DFT results

crystal, symmetry, case, theory, result
Hf2CN, R-3m, -, GGA-PBEsol, "near-Fermi-level density of states (DOS, window half-width ≈ 0.2 eV) 0.226 states/eV per atom; mean Fermi velocity ⟨vF⟩ 9.080 10⁵ m/s; Drude ħω_p (rms average over x, y and z) 6.878 eV; ħω_p,ab 6.941 eV; free-carrier plasma energy in the c direction 6.749 eV; bulk resistivity × MFP, directional mean 10.23 10⁻¹⁶ Ω m²"
Sn₂Co, "I4/mcm, tetragonal", -, GGA-PBE, "near-Fermi-level density of states (DOS, window half-width ≈ 0.2 eV) 0.539 states/eV per atom"
HgZnAs, "F4̄3m, cubic", -, GGA-PBEsol, "near-Fermi-level density of states (DOS, window half-width ≈ 0.2 eV) 0.569 states/eV per atom; mean Fermi velocity ⟨vF⟩ 7.335 10⁵ m/s"
CaCuO₂, "P4/mmm, tetragonal", -, GGA-PBEsol, "near-Fermi-level density of states (DOS, window half-width ≈ 0.2 eV) 0.174 states/eV per atom; mean Fermi velocity ⟨vF⟩ 6.744 10⁵ m/s; Drude ħω_p (rms average over x, y and z) 4.354 eV; ħω_p,ab 5.315 eV; free-carrier plasma energy in the c direction 0.613 eV; bulk resistivity × MFP, directional mean 18.27 10⁻¹⁶ Ω m²"
HfF₂, "I4/mmm, tetragonal", -, GGA-PBEsol, "near-Fermi-level density of states (DOS, window half-width ≈ 0.2 eV) 0.527 states/eV per atom; mean Fermi velocity ⟨vF⟩ 3.817 10⁵ m/s"
PdAgSnSb, "P3m1, trigonal", -, WC, "near-Fermi-level density of states (DOS, window half-width ≈ 0.2 eV) 0.394 states/eV per atom; mean Fermi velocity ⟨vF⟩ 8.536 10⁵ m/s"
Mg₂La, "Fd3̄m, cubic", -, r²SCAN, "near-Fermi-level density of states (DOS, window half-width ≈ 0.2 eV) 0.777 states/eV per atom"
hcp Cd, -, at a pressure of 2 GPa, GGA-PBEsol, "near-Fermi-level density of states (DOS, window half-width ≈ 0.2 eV) 0.213 states/eV per atom; mean Fermi velocity ⟨vF⟩ 14.39 10⁵ m/s"